crystal & system & method & remark & isotropic hyperfine coupling constant A$_{iso}$ of the 14N nucleus with the most spin density, charge state +3 [MHz] \\
\hline
V_O complex with 2 N replacing 2 neighboring O, near the a-Al$_{2}$O$_{3}$/a-InGaZnO$_{4}$ interface & 0.2 Å into the a-InGaZnO$_{4}$ from interface 1 & hybrid DFT (HSE06) & one site in one model; the defect moves or rebonds away from this site; this method missed its lab check & 19.2 \\